Heusler NbRu2Ga, on the lattice of NbRu2Al; DFT-PBEsol (remark: doubtful); ρ(300 K) 26.0 micro-ohm cm
Ga1 La2 Se1 [R-3m, no. 166]; DFT (r2SCAN); ρ(300 K) 85.0 micro-ohm cm
Rh1 V1 [Cmcm, no. 63]; DFT (r2SCAN) (remark: doubtful); ρ(300 K) 56.3 micro-ohm cm
Ag1 Mg2 Y1 [F-43m, no. 216]; DFT (r2SCAN); ρ(300 K) 23.2 micro-ohm cm
Rh2 Ta1 Zn1 [I4/mmm, no. 139]; DFT-PBEsol; ρ(300 K) 12.1 micro-ohm cm
BaCdAgGe2 [I-4m2]; DFT-PBEsol; ρ(300 K) 22.2 micro-ohm cm
Al1 Cu1 Y1 Zn1 [R3m, no. 160]; DFT-PBEsol; ρ(300 K) 26.6 micro-ohm cm
Ti6Ga2P [P-62m]; DFT (r2SCAN); ρ(300 K) 41.7 micro-ohm cm
Ba1 In1 Sn1 Zn1 [R3m, no. 160]; DFT (r2SCAN); ρ(300 K) 58.3 micro-ohm cm
BaInGe [P3m1]; DFT (r2SCAN); ρ(300 K) 87.0 micro-ohm cm
RuO2 [P42/mnm], +0.5% uniaxial strain along [100]; DFT (r2SCAN); ρ(300 K) 32.2 micro-ohm cm; vs expt.: unstrained RuO2 (rutile, P42/mnm): resistivity 35 μΩ cm (300 K)
C2 In1 S1 Zr4 [P-6m2, no. 187]; DFT (r2SCAN); ρ(300 K) 20.2 micro-ohm cm
epsilon-Ti2N [P42/mnm]; DFT (r2SCAN); ρ(300 K) 23.4 micro-ohm cm
Ba1 Cu2 Ga2 Sr1 [P-3m1, no. 164], on the lattice of BaSrPd2Ga2; DFT (r2SCAN); ρ(300 K) 39.6 micro-ohm cm
Mo1 Nb2 Rh1 Ru4 [P4/mmm, no. 123]; DFT-PBEsol; ρ(300 K) 25.7 micro-ohm cm
Al7 Cu1 [Pmmm, no. 47], on the lattice of AgAl7; DFT (r2SCAN); ρ(300 K) 5.3 micro-ohm cm
In1 La1 Zn4 [Cmmm, no. 65], on the lattice of LaCu4In; DFT (r2SCAN); ρ(300 K) 15.3 micro-ohm cm
Mo1 Ta3 W2 [P3m1, no. 156]; DFT (r2SCAN); ρ(300 K) 8.3 micro-ohm cm
Ca1 La1 Si4 [I-4m2, no. 119], on the lattice of SrCaSi4; DFT-PBEsol; ρ(300 K) 32.7 micro-ohm cm
Cu1 Ge1 Si1 Ta1 [P4/nmm, no. 129], on the lattice of HfCuGeSi; DFT (r2SCAN) (remark: doubtful); ρ(300 K) 65.5 micro-ohm cm
Hf1 P2 Sc1 [P4/mmm, no. 123]; DFT (r2SCAN); ρ(300 K) 16.8 micro-ohm cm
PtPd2NiGe2 [P-4m2]; DFT-PBEsol; ρ(300 K) 27.8 micro-ohm cm
P3 Rh4 Sr1 [P4/mmm, no. 123]; DFT-PBEsol; ρ(300 K) 22.4 micro-ohm cm
C4 Hf1 Si1 Ti6 [P-6m2, no. 187]; DFT-PBEsol; ρ(300 K) 31.0 micro-ohm cm